DFT results

[DFT-PBEsol] Fr2PtH2 (I4/mmm, no. 139), Co incorporated on the Pt sublattice (Co(Pt)), 1 of 5 replaced: net spin magnetisation per cell = 1 μB, highest spin moment of any atom = 1.027 μB
[DFT-PBEsol] In5NAs3Sb (Cm, no. 8): volume = 26.7 Å3/atom
[DFT-r2SCAN] VRh(110) (P4/mmm, no. 123), 21.0 Å thick: mean distance to the closest neighbouring atom = 2.600 Å, film thickness (nucleus to nucleus) = 19.18 Å, shortest interatomic distance d_min = 2.477 Å
[PBEsol+DMFT] Co4Pt4Ni (I4/mmm): maximum PM-phase persistent d-shell moment = 1.136 μB, max. instantaneous d moment = 1.744 μB, quasiparticle mass renormalisation = 2.468
[PET-OMat-S (machine-learned potential)] KN3(11-20) (R-3m, no. 166), 10.3 Å thick: surface energy γ = 0.17 J m⁻²
[DFT-r2SCAN] AlB2P2As (C2, no. 5), N incorporated on the P sublattice (N(P)) (next to 2 Al and 2 B), 1 of 12 replaced: substitutional energy = 0.37 eV
[HSE12] La4GeAs2 (I-42d, no. 122), Cu incorporated on the Ge sublattice (Cu(Ge)), 1 of 4 replaced: density of states within about 0.4 eV of the Fermi energy = 0.656 states/eV per atom
[DFT-HSE06] Fe3Pt2Ni5(110) (P4/mmm, no. 123), 3.7 Å thick (remark: doubtful: the run may have ended in a false, metastable or unconverged electronic or spin state): density of states within about 0.2 eV of the Fermi energy = 0.259 states/eV per atom, degree of spin polarisation around EF = -26.32 %, highest spin moment of any atom = 3.407 μB
[SevenNet-0 (machine-learned potential)] MnCoPdNi (P4_2/mmc, no. 131), Pt incorporated on the Co sublattice (Pt(Co)), 1 of 8 replaced: substitutional energy = -0.92 eV
[DFT-r2SCAN] ZrS (P4/nmm, no. 129), O incorporated on the S sublattice (O(S)), 1 of 16 replaced: a = 3.572 Å, c-axis length = 5.557 Å, mean distance between the dopant and its 6 nearest neighbours = 2.517 Å, lattice volume change on a per-atom basis = -1.487 %
[DFT-PBEsol] NbVF6 (Fm-3m, no. 225), neutral vacancy on the Nb sublattice (v(Nb)), vs. pure elements, 32 atoms/cell (remark: not the ground state; doubtful): formation energy = 2.48 eV
[DFT-r2SCAN] L12 PtNi3(111) (Pm-3m, no. 221), 4.2 Å thick: surface energy γ = 1.97 J m⁻²